Simulation summary

Crystal  Symmetry  System  Functional  Remark  Result
NaGaVO4  I-4  -  DFT (PBEsol)  without LO-TO splitting  highest optical phonon frequency at Γ 785 1/cm
KBC  P-6m2, No. 187  -  r2SCAN meta-GGA  -  K_0 128 GPa
Cu3AsSe4  I-42m, No. 121  -  PBEsol+D3(BJ)  -  density of states within about 0.2 eV of the Fermi energy 0.339 states/eV per atom
Ba2SrPbSe4  P2/m, No. 10  (001) biaxial strain, ε = +1.5%  DFT-LDA  -  V/N 32 Å3/atom